Relaxed structures from a DFT study of Cd on Ga's site next to O on N's site in GaN (P63mc)

They can include metastable forms and reference structures, such as a clean host or a free molecule. Learned potentials proposed many of the starting structures, and made any amorphous part.

A periodic cell (CdGa77N77O), relaxed in HSE06:
156
Lattice="11.1469 -2.7582 5.178 -1.5924 -8.2745 10.356 6.3697 -5.5163 -10.356" pbc="T T T"
N 7.968 -6.43 -8.392
Ga 6.37 -7.353 -7.772
N 9.557 -7.358 -5.819
N 12.744 -7.361 -5.821
N 6.377 -7.346 -5.816
N 4.782 -4.599 -5.816
Ga 6.38 -9.182 -5.18
Ga 4.779 -6.437 -5.184
Ga 7.968 -6.439 -5.193
Ga 11.152 -6.442 -5.191
N 6.37 -9.195 -3.225
N 9.551 -9.194 -3.225
N 12.736 -9.197 -3.217
N 15.924 -9.195 -3.226
N 11.149 -6.453 -3.249
N 4.775 -6.437 -3.227
N 7.959 -6.445 -3.229
N 3.18 -3.676 -3.229
N 6.357 -3.672 -3.229
Ga 7.942 -4.606 -2.683
Ga 4.775 -10.118 -2.592
Ga 7.96 -10.116 -2.591
Ga 11.144 -10.111 -2.587
Ga 14.334 -10.116 -2.591
Ga 6.36 -7.363 -2.596
Ga 9.562 -7.356 -2.6
Ga 12.74 -7.359 -2.583
Ga 15.922 -7.357 -2.594
Ga 4.763 -4.599 -2.598
O 7.742 -4.719 -0.729
N 11.323 -4.708 -0.714
N 6.368 -12.871 -0.634
N 4.773 -10.118 -0.637
N 7.96 -10.112 -0.636
N 11.137 -10.099 -0.635
N 14.34 -10.118 -0.638
N 3.179 -7.36 -0.64
N 6.348 -7.373 -0.641
N 12.761 -7.39 -0.635
N 9.548 -7.336 -0.643
N 4.748 -4.604 -0.643
N 3.188 -1.838 -0.635
Ga 4.778 -11.953 0.012
Ga 7.958 -11.953 -0.001
Ga 14.334 -11.953 -0.006
Ga 11.132 -11.934 0.002
Ga 6.359 -9.212 -0.001
Ga 9.55 -9.188 -0.002
Ga 12.749 -9.209 -0.002
Ga 7.935 -6.515 0.009
Ga 11.181 -6.454 -0.002
Ga 4.761 -6.443 -0.001
Ga 14.334 -6.436 -0.008
Ga 3.16 -3.676 -0.001
Ga 6.282 -3.656 0.01
Ga 1.598 -0.916 0.011
N 14.331 -11.954 1.95
N 3.189 -9.193 1.948
N 9.55 -9.185 1.949
N 4.774 -6.435 1.949
N 7.954 -6.425 1.938
N 6.372 -3.686 1.939
N 9.559 -14.712 1.951
N 4.782 -11.951 1.964
N 7.963 -11.95 1.953
N 11.141 -11.947 1.954
N 6.371 -9.193 1.951
N 12.74 -9.197 1.951
N 1.595 -6.435 1.951
N 11.149 -6.436 1.954
N 3.183 -3.678 1.95
N 9.544 -3.682 2.169
Ga 6.374 -12.867 2.597
Ga 9.554 -12.87 2.589
Ga 12.737 -12.868 2.585
Ga 4.777 -10.111 2.587
Ga 7.964 -10.112 2.588
Ga 11.145 -10.108 2.583
Ga 14.329 -10.118 2.585
Ga 3.182 -7.357 2.589
Ga 6.363 -7.354 2.588
Ga 12.737 -7.358 2.586
Ga 9.557 -7.344 2.586
Ga 1.591 -4.599 2.592
Ga 4.771 -4.6 2.59
Ga 7.955 -4.599 2.634
Ga 11.153 -4.601 2.625
Ga 3.188 -1.84 2.586
Ga 6.379 -1.837 2.585
N 9.555 -12.871 4.543
N 12.738 -12.871 4.536
N 1.636 -10.114 4.541
N 4.788 -10.111 4.537
N 7.968 -10.112 4.542
N 11.148 -10.109 4.53
N 3.188 -7.352 4.541
N 6.369 -7.351 4.534
N 12.73 -7.36 4.54
N 9.549 -7.346 4.535
N 1.597 -4.597 4.544
N 4.777 -4.594 4.539
N 14.33 -15.612 4.579
N 6.377 -12.866 4.555
N 7.942 -4.608 4.579
N 11.164 -4.604 4.579
Ga 12.735 -14.705 5.188
Ga 14.328 -11.956 5.175
Ga 4.772 -11.946 5.163
Ga 7.971 -11.946 5.185
Ga 11.152 -11.946 5.166
Ga 3.202 -9.19 5.179
Ga 6.372 -9.188 5.166
Ga 9.562 -9.186 5.166
Ga 12.736 -9.196 5.177
Ga 1.589 -6.438 5.176
Ga 4.777 -6.432 5.177
Ga 7.957 -6.442 5.193
Ga 11.144 -6.439 5.188
Ga 3.185 -3.679 5.177
Ga 6.363 -3.677 5.192
Ga 9.554 -3.678 5.167
N 12.734 -14.707 7.139
N 11.161 -11.943 7.108
N 3.186 -9.192 7.134
N 6.355 -9.181 7.108
N 9.569 -9.185 7.108
N 1.588 -6.437 7.131
N 4.772 -6.431 7.128
N 7.961 -6.443 7.141
N 11.15 -6.436 7.137
N 7.96 -11.951 7.161
Ga 9.59 -12.89 7.749
Ga 7.963 -10.071 7.749
Ga 12.742 -12.867 7.769
Ga 1.59 -10.111 7.765
Ga 4.78 -10.103 7.758
Ga 11.146 -10.113 7.764
Ga -0.007 -7.359 7.764
Ga 3.182 -7.352 7.764
Ga 9.559 -7.355 7.774
Ga 6.363 -7.35 7.771
N 7.953 -9.903 9.642
N 4.787 -10.122 9.715
N 11.146 -10.115 9.718
N 3.182 -7.354 9.719
N 6.344 -7.314 9.72
N 9.575 -7.322 9.721
Ga 11.179 -11.966 10.348
Ga 9.559 -9.163 10.349
Cd 8.017 -11.919 10.376
Ga 3.184 -9.19 10.353
Ga 6.369 -9.152 10.354
N 11.146 -11.955 12.309
N 6.37 -9.189 12.309
N 9.55 -9.195 12.309
Ga 7.959 -10.104 12.981

A periodic cell (CdGa77N77O), relaxed in DD-r2SCAN (18.4% exact exchange):
156
Lattice="11.0986 -2.7462 5.1569 -1.5855 -8.2385 10.3138 6.342 -5.4924 -10.3138" pbc="T T T"
N 7.933 -6.403 -8.358
Ga 6.341 -7.321 -7.74
N 6.349 -7.314 -5.793
N 9.515 -7.327 -5.796
N 12.689 -7.33 -5.797
N 4.761 -4.58 -5.792
Ga 6.352 -9.142 -5.158
Ga 4.758 -6.41 -5.163
Ga 7.932 -6.412 -5.171
Ga 11.103 -6.415 -5.17
N 6.341 -9.156 -3.212
N 9.508 -9.155 -3.212
N 12.68 -9.158 -3.204
N 15.854 -9.156 -3.212
N 4.754 -6.41 -3.214
N 7.924 -6.418 -3.216
N 11.1 -6.426 -3.236
N 3.165 -3.661 -3.216
N 6.329 -3.657 -3.216
Ga 7.906 -4.587 -2.671
Ga 4.753 -10.075 -2.582
Ga 7.924 -10.073 -2.58
Ga 11.095 -10.068 -2.576
Ga 14.271 -10.073 -2.58
Ga 6.332 -7.332 -2.585
Ga 9.52 -7.324 -2.589
Ga 12.684 -7.328 -2.572
Ga 15.852 -7.326 -2.583
Ga 4.741 -4.58 -2.587
O 7.705 -4.701 -0.728
N 11.275 -4.689 -0.712
N 6.34 -12.816 -0.632
N 4.751 -10.076 -0.635
N 7.925 -10.069 -0.634
N 11.087 -10.055 -0.633
N 14.277 -10.075 -0.635
N 12.706 -7.36 -0.633
N 3.164 -7.329 -0.637
N 6.32 -7.342 -0.639
N 9.505 -7.304 -0.64
N 4.726 -4.585 -0.641
N 3.174 -1.831 -0.632
Ga 4.757 -11.902 0.012
Ga 7.923 -11.902 -0.001
Ga 11.083 -11.882 0.003
Ga 14.271 -11.902 -0.006
Ga 6.33 -9.173 0
Ga 12.693 -9.171 -0.001
Ga 9.508 -9.148 -0.002
Ga 7.899 -6.486 0.009
Ga 4.739 -6.416 -0.001
Ga 11.132 -6.428 -0.001
Ga 14.271 -6.409 -0.008
Ga 3.146 -3.661 -0.001
Ga 6.254 -3.642 0.01
Ga 1.59 -0.912 0.012
N 9.517 -14.649 1.943
N 7.928 -11.899 1.945
N 11.092 -11.896 1.946
N 14.268 -11.903 1.942
N 3.174 -9.154 1.94
N 6.343 -9.153 1.943
N 12.684 -9.158 1.943
N 9.508 -9.145 1.941
N 1.587 -6.408 1.943
N 4.753 -6.408 1.941
N 7.919 -6.397 1.929
N 11.1 -6.409 1.945
N 3.169 -3.663 1.942
N 6.344 -3.671 1.93
N 4.761 -11.9 1.956
N 9.502 -3.667 2.162
Ga 6.346 -12.812 2.587
Ga 9.512 -12.815 2.579
Ga 12.681 -12.813 2.575
Ga 4.755 -10.068 2.577
Ga 7.929 -10.069 2.578
Ga 11.096 -10.064 2.572
Ga 14.266 -10.075 2.575
Ga 3.167 -7.326 2.578
Ga 6.335 -7.323 2.577
Ga 9.514 -7.313 2.575
Ga 12.681 -7.327 2.575
Ga 1.584 -4.58 2.582
Ga 4.75 -4.58 2.58
Ga 7.919 -4.58 2.624
Ga 11.105 -4.582 2.614
Ga 3.173 -1.833 2.576
Ga 6.351 -1.83 2.575
N 6.348 -12.811 4.537
N 9.512 -12.816 4.525
N 12.682 -12.816 4.518
N 1.628 -10.07 4.522
N 4.766 -10.068 4.518
N 7.932 -10.069 4.524
N 11.099 -10.066 4.511
N 3.174 -7.32 4.522
N 6.341 -7.32 4.515
N 9.507 -7.315 4.517
N 12.674 -7.329 4.521
N 1.589 -4.578 4.525
N 4.755 -4.575 4.52
N 14.267 -15.545 4.561
N 7.907 -4.589 4.561
N 11.115 -4.585 4.56
Ga 4.75 -11.895 5.142
Ga 11.103 -11.894 5.145
Ga 6.343 -9.149 5.145
Ga 9.52 -9.146 5.145
Ga 9.511 -3.663 5.147
Ga 12.679 -14.642 5.168
Ga 7.935 -11.895 5.166
Ga 14.265 -11.905 5.154
Ga 3.187 -9.15 5.158
Ga 12.68 -9.157 5.156
Ga 1.582 -6.411 5.155
Ga 4.756 -6.405 5.156
Ga 7.922 -6.415 5.173
Ga 11.095 -6.412 5.167
Ga 3.171 -3.664 5.156
Ga 6.335 -3.662 5.172
N 12.678 -14.644 7.11
N 7.925 -11.9 7.133
N 11.113 -11.892 7.078
N 3.171 -9.153 7.105
N 6.327 -9.142 7.079
N 9.527 -9.145 7.078
N 1.581 -6.41 7.102
N 4.751 -6.403 7.099
N 7.926 -6.416 7.112
N 11.101 -6.409 7.108
Ga 9.548 -12.835 7.717
Ga 12.686 -12.812 7.738
Ga 1.583 -10.068 7.733
Ga 4.759 -10.06 7.726
Ga 11.097 -10.07 7.732
Ga 7.928 -10.028 7.717
Ga -0.008 -7.328 7.732
Ga 3.167 -7.32 7.733
Ga 6.334 -7.319 7.74
Ga 9.517 -7.324 7.743
N 7.917 -9.858 9.602
N 4.766 -10.079 9.675
N 11.097 -10.072 9.678
N 3.167 -7.323 9.679
N 6.316 -7.282 9.681
N 9.533 -7.291 9.682
Cd 7.975 -11.872 10.332
Ga 11.129 -11.915 10.306
Ga 3.17 -9.15 10.312
Ga 6.34 -9.112 10.312
Ga 9.517 -9.124 10.307
N 11.097 -11.904 12.259
N 9.508 -9.156 12.259
N 6.341 -9.15 12.259
Ga 7.924 -10.061 12.929

A periodic cell (CdGa77N77O), relaxed in r2SCAN:
156
Lattice="11.1433 -2.7573 5.1844 -1.5919 -8.2718 10.3687 6.3676 -5.5145 -10.3687" pbc="T T T"
N 7.965 -6.429 -8.404
Ga 6.367 -7.351 -7.78
N 9.553 -7.357 -5.828
N 12.74 -7.359 -5.829
N 6.375 -7.344 -5.824
N 4.78 -4.598 -5.824
Ga 6.377 -9.179 -5.184
Ga 4.777 -6.435 -5.189
Ga 7.964 -6.438 -5.198
Ga 11.148 -6.441 -5.196
N 11.145 -6.452 -3.254
N 6.367 -9.193 -3.23
N 9.547 -9.192 -3.23
N 12.731 -9.195 -3.222
N 15.918 -9.193 -3.231
N 4.773 -6.435 -3.232
N 7.956 -6.444 -3.234
N 3.178 -3.676 -3.234
N 6.354 -3.672 -3.234
Ga 7.939 -4.605 -2.686
Ga 4.773 -10.115 -2.594
Ga 7.956 -10.113 -2.593
Ga 11.14 -10.109 -2.589
Ga 14.329 -10.113 -2.593
Ga 6.358 -7.361 -2.597
Ga 9.559 -7.354 -2.602
Ga 12.735 -7.357 -2.585
Ga 15.916 -7.355 -2.595
Ga 4.761 -4.599 -2.6
O 7.735 -4.721 -0.733
N 11.322 -4.709 -0.717
N 6.365 -12.867 -0.636
N 4.77 -10.116 -0.639
N 7.957 -10.11 -0.638
N 11.132 -10.096 -0.637
N 14.335 -10.116 -0.64
N 3.178 -7.358 -0.642
N 6.345 -7.372 -0.643
N 12.757 -7.389 -0.637
N 9.544 -7.334 -0.645
N 4.744 -4.603 -0.645
N 3.186 -1.838 -0.637
Ga 7.955 -11.95 0
Ga 14.329 -11.95 -0.005
Ga 4.776 -11.95 0.013
Ga 11.128 -11.93 0.004
Ga 6.356 -9.211 0.001
Ga 9.546 -9.186 -0.001
Ga 12.745 -9.208 0
Ga 7.931 -6.514 0.011
Ga 11.177 -6.453 0
Ga 4.759 -6.442 0.001
Ga 14.329 -6.435 -0.007
Ga 3.158 -3.676 0
Ga 6.279 -3.655 0.012
Ga 1.597 -0.916 0.013
N 3.187 -9.191 1.95
N 7.951 -6.423 1.939
N 6.369 -3.686 1.941
N 9.555 -14.708 1.952
N 14.326 -11.951 1.951
N 4.78 -11.948 1.966
N 7.96 -11.947 1.955
N 11.136 -11.944 1.956
N 6.368 -9.191 1.953
N 9.546 -9.182 1.951
N 12.736 -9.195 1.952
N 1.593 -6.433 1.953
N 4.772 -6.434 1.951
N 11.144 -6.435 1.955
N 3.181 -3.677 1.952
N 9.541 -3.682 2.173
Ga 6.371 -12.864 2.601
Ga 9.55 -12.867 2.594
Ga 12.732 -12.865 2.59
Ga 4.774 -10.109 2.592
Ga 7.961 -10.109 2.593
Ga 11.141 -10.105 2.587
Ga 14.323 -10.116 2.59
Ga 3.18 -7.355 2.593
Ga 6.36 -7.353 2.592
Ga 12.732 -7.356 2.59
Ga 9.553 -7.342 2.59
Ga 1.59 -4.598 2.596
Ga 4.769 -4.599 2.594
Ga 7.951 -4.598 2.638
Ga 11.149 -4.601 2.629
Ga 3.186 -1.84 2.591
Ga 6.377 -1.837 2.59
N 9.551 -12.868 4.548
N 12.733 -12.868 4.541
N 1.634 -10.111 4.546
N 4.786 -10.108 4.541
N 7.965 -10.109 4.547
N 11.144 -10.106 4.534
N 12.725 -7.358 4.544
N 3.186 -7.35 4.545
N 6.366 -7.349 4.539
N 9.546 -7.344 4.54
N 1.595 -4.596 4.548
N 4.775 -4.593 4.543
N 14.324 -15.608 4.584
N 6.374 -12.862 4.56
N 7.939 -4.608 4.584
N 11.16 -4.603 4.583
Ga 12.73 -14.701 5.196
Ga 14.323 -11.953 5.183
Ga 4.77 -11.943 5.17
Ga 7.967 -11.943 5.193
Ga 11.148 -11.942 5.173
Ga 3.2 -9.187 5.186
Ga 6.369 -9.186 5.174
Ga 9.559 -9.183 5.174
Ga 12.731 -9.194 5.184
Ga 1.588 -6.437 5.184
Ga 4.775 -6.431 5.184
Ga 7.954 -6.441 5.201
Ga 11.14 -6.438 5.196
Ga 3.183 -3.679 5.185
Ga 6.361 -3.677 5.2
Ga 9.55 -3.678 5.175
N 12.729 -14.703 7.147
N 11.157 -11.94 7.115
N 3.184 -9.189 7.141
N 6.352 -9.179 7.115
N 9.566 -9.182 7.115
N 1.587 -6.436 7.138
N 4.77 -6.429 7.135
N 7.958 -6.442 7.149
N 11.145 -6.435 7.145
N 7.958 -11.948 7.17
Ga 9.586 -12.887 7.759
Ga 12.738 -12.864 7.78
Ga 1.589 -10.108 7.775
Ga 4.778 -10.101 7.768
Ga 7.96 -10.068 7.759
Ga 11.141 -10.111 7.774
Ga -0.008 -7.357 7.775
Ga 9.555 -7.354 7.785
Ga 3.18 -7.35 7.775
Ga 6.36 -7.348 7.782
N 4.785 -10.119 9.726
N 11.142 -10.112 9.729
N 7.949 -9.897 9.651
N 3.18 -7.353 9.73
N 6.341 -7.311 9.731
N 9.572 -7.321 9.733
Ga 11.174 -11.963 10.362
Cd 8.007 -11.919 10.388
Ga 3.182 -9.187 10.368
Ga 9.555 -9.161 10.363
Ga 6.366 -9.149 10.368
N 11.142 -11.952 12.323
N 6.367 -9.187 12.323
N 9.547 -9.193 12.323
Ga 7.956 -10.101 12.998
